Computed values

| Compound | Space group | Functional | Mean electron effective mass [electron masses] |
|---|---|---|---|
| GdTa3O9 | C2/m | r2SCAN meta-GGA | 0.82 |
| BaMnPr2S5 | I4/mcm, #140 | r2SCAN meta-GGA | 0.53 |
| Ba2In2O5 | Pmm2, #25 | r2SCAN meta-GGA | 0.26 |
| Cl6InNpTl | P4_2nm, #102 | r²SCAN+rVV10 | 33.00 |
| Br5Cs2Sb | I4mm, #107 | r²SCAN+rVV10 | 1.10 |
| Mg2P3RbZn2 | R-3m, #166 | r2SCAN meta-GGA | 0.13 |
| SrCdCoF6 | P-31c | r²SCAN+U | 0.58 |
| C7H15F6N2O2P | P2_1, #4 | r²SCAN+rVV10 | 8.40 |